optB88-vdW//r²SCAN+rVV10 predicts that the reaction OH* + phenol → OPh* + H2O on methylated amorphous SiO2 (a model of SiOCH), with 2.8 Si-CH3 and 1.4 OH per nm² (1.45 nm² cell) (remark: r2SCAN+rVV10 missed its lab check on barriers; one patch of a glass that a learned potential made; the slab may have a lower form) has a surface reaction barrier starting from the adsorbed state of 1.50 eV and an apparent barrier (transition state vs. separated reactants) of 0.47 eV. r²SCAN+rVV10 gives the reaction Cl* + B2H6 → H* + B2H5Cl on Si(100) (2×1) reconstructed surface with every dimer atom capped by one Cl (1.18 nm² cell) (remark: this method missed its lab check on barriers) a surface reaction barrier starting from the adsorbed state of 1.87 eV and an apparent barrier (transition state vs. separated reactants) of 1.68 eV. RPBE//r²SCAN+rVV10 predicts that the ligand transfer O* + Htfac → O-H* + tfac* (tfac = trifluoroacetylacetonate), which hands tfac to a top Zn atom (originally bonded to 3 O) on bare (10-10) face of hexagonal wurtzite ZnO (1.34 nm² cell) (remark: not checked against measurements; a higher saddle may lie on the way; a lower path may exist; the saddle covers only a later part of the step; the saddle may be that of another motion) has a barrier height measured from the initial state of the reaction path of 0.07 eV, an energy of the transition state relative to the isolated reactants of -0.04 eV and an overall barrier height, max(Ej − Ei) for state j after state i of 0.22 eV. r²SCAN+rVV10 gives the reaction N-H* + Ru(EtCp)2 → N-Ru(EtCp)* + EtCpH (Ru(EtCp)2 = bis(ethylcyclopentadienyl)ruthenium) at a full inhibitor layer of HCOOH (bound by HCOOH + NH2* → CHO2* + NH3; 4.3 per nm²), less one molecule per cell, on amorphous Si3N4 surface with 4.3 NH2 nm⁻² and 4.3 NH nm⁻² (1.16 nm² cell) (remark: not checked against measurements; an unconfirmed saddle; crowded by its periodic images; its edge-sharing tetrahedra may be unusually reactive; one patch of a glass that a learned potential made; the slab has a lower form) a surface reaction barrier starting from the adsorbed state of 2.98 eV. rev-vdW-DF2//r²SCAN+rVV10 predicts that the reaction MoF6 → MoF5* + F* (dissociative adsorption) on clean alpha-Al2O3 (0001) (1.37 nm² cell) (remark: r2SCAN+rVV10 missed its lab check on barriers; a barrierless path may exist; a lower path may exist; the path was followed in a higher electronic state; the saddle covers only part of the step; the saddle may be that of another motion; the surface has already gained unpaired spins) has a barrier height referenced to the adsorbed state of 0.80 eV. RPBE//r²SCAN+rVV10 gives the etch step *TiF3 + *F → TiF4(g) (the Ti is an adatom, and takes F from the terrace) on (0001) surface of titanium carrying 0.8 F per nm² on the terrace (1.19 nm² cell) (remark: not checked against measurements; a higher saddle may lie on the way; its electronic state is in doubt; r2SCAN+rVV10's magnetism here may be an artefact) an Ea of 0.56 eV, a reverse activation energy from the adsorbed products of 0.17 eV and a maximum energy climb along the path through desorption, from any state to a later one of 2.31 eV. RPBE//r²SCAN+rVV10 predicts that the reaction SiHCl2* → SiCl2* + H* (decomposition of an adsorbed fragment; the group's H moves to a surface Ge atom that is two bonds from its site, and its Si atom bonds to a surface Ge atom that is three or more bonds from its site) at the two atoms of one dimer (Ge-SiHCl2 and Ge-H) on otherwise clean Si(001)-(2×1) with all first-layer atoms being Ge (2.36 nm² cell) (remark: r2SCAN+rVV10 missed its lab check on barriers; a bare dimer is flat rather than buckled in some state; a lower path may exist; a spin crossing wasn't calculated; its electronic state is in doubt) has an Ea of 1.67 eV and a reverse barrier height with respect to an intermediate of 0.32 eV. HSE06-D3(BJ)//r²SCAN+rVV10 predicts that the reaction HfCp(OMe)3 → Hf(C5H5)(OMe)2* + OMe* (with one of the surface's OH pulled off it and onto the Hf; HfCp(OMe)3 = (cyclopentadienyl)trimethoxohafnium) on hydroxylated monoclinic ZrO2(-111), with 4.5 bridging OH per nm² (1.33 nm² cell) (remark: r2SCAN+rVV10 missed its lab check on barriers; includes a rearrangement of the surface) has a surface reaction barrier starting from the adsorbed state of 1.22 eV. rev-vdW-DF2//r²SCAN+rVV10 predicts that the reaction [C2H5O]* + MoO2Cl2 → Cl* + [C2H5O]MoO2Cl at a full inhibitor layer of ethanol (bound by EtOH → C2H5O* + ½ H2; 6.7 per nm²) on bare TiN(100) (1.78 nm² cell) (remark: not checked against measurements; its electronic state is in doubt; the adsorbed precursor is ionized, so this holds only at about one per cell) has a surface reaction barrier starting from the adsorbed state of 1.77 eV. RPBE//r²SCAN+rVV10 predicts that the reaction SiMe3Cl → SiC3H9* + Cl* (SiMe3Cl = chlorotrimethylsilane) on clean molybdenum (110) surface (1.12 nm² cell) (remark: r2SCAN+rVV10 missed its lab check on barriers) has a surface reaction barrier starting from the adsorbed state of 0.71 eV and an apparent barrier (transition state vs. separated reactants) of 0.91 eV. RPBE//r²SCAN+rVV10 gives the reaction SiH2Cl* + H* → SiH2* + HCl(g) (elimination from an adsorbed fragment; the group's Cl leaves with the other site's H, and its Si atom bonds to that site) at two neighbouring atoms of a step's edge (Si-SiH2Cl and Si-H) on otherwise H-covered 4H-SiC(000-1) with bilayer steps (2.62 nm² cell) (remark: not checked against measurements) an Ea of 2.48 eV and a reverse activation energy from the adsorbed products of 0.58 eV. RPBE//r²SCAN+rVV10 gives the reaction O-MoCl4* + H2O → O-MoCl3(OH)* + HCl (co-reactant's ligand exchange; following O-H* + MoCl5 → O-MoCl4* + HCl; the grafted Mo is bonded to two O of the surface) on hydroxylated monoclinic HfO2(-111) surface with terminal and bridging OH densities of 2.3 and 2.3 nm⁻², respectively (1.31 nm² cell) (remark: r2SCAN+rVV10 missed its lab check on barriers; a higher saddle may lie on the way; the barrier may be largely the molecule's release from another site) a barrier height referenced to the adsorbed state of 1.82 eV, an apparent activation energy (TS relative to the separated reactants) of 0.98 eV and a reverse activation energy from the adsorbed products of 0.67 eV.